First-principles data

1. CaMg5Pt6 [Cmmm], Cd substituting for Mg (site 2 of 3), 1 in 15: r²SCAN a-axis length 4.261 Å, lattice parameter b 12.80 Å, lattice parameter c 7.186 Å, mean distance between the dopant and its 12 nearest neighbours 2.908 Å, relative change in volume per atom 0.427 %
2. CoNi2Cu2 [I4mm]: r²SCAN a-axis length 2.465 Å, lattice parameter c 17.96 Å, ρ 9.232 g cm⁻³, mean nearest-neighbour (NN) spacing 2.462 Å, mean bond length at the Co site for 12-fold coordination 2.494 Å